Calculated properties

| Compound | Symmetry | Case | Functional | Remark | Result |
|---|---|---|---|---|---|
| wurtzite-stannite Ag₂ZnGeS₄ | - | (110) surface, 10.2 Å thick | r²SCAN | - | EA 3.9 eV |
| zircon GdVO₄ | - | Se substituting for O (Se_O), on 1 of 24 sublattice sites | r²SCAN | - | total magnetic moment per cell 42 μB; max. atomic spin moment ms 6.939 μB |
| ordered SnS₀.₅Se₀.₅ | Pmc2₁ | free-standing 2D crystal, 4-layer | DFT-LDA | - | cleavage energy Ecl 0.4 J m-2 |
| Sn₅Ge₃Si₄ | P3m1 | N substituting for Ge (NGe) (site 1 of 3), on 1 of 9 sublattice sites | r²SCAN | - | lattice parameter a 4.139 Å; length of lattice vector c 20.77 Å; average nearest-neighbor distance at the 4-coordinate dopant site 2.189 Å; volume change per atom -3.335 % |
| PbGeI4 | C2/m | sheet, 1 layer | r²SCAN | - | EA 3.7 eV |
| Sb₂S₃ | P2₁/m | free-standing 2D crystal, 1 monolayer | DFT-LDA | - | E_vac − E_VBM 5.2 eV |
| Pt7Ag5 | C2/m | - | r2SCAN+rVV10 | - | D(E) averaged from about 0.4 eV below to about 0.4 eV above EF 0.586 states/eV per atom |
| Mg₂PdSn₂ | I4₁/amd | - | HSE | doubtful: it includes the strain energy of another functional's geometry | formation energy from the elements -0.5 eV per atom |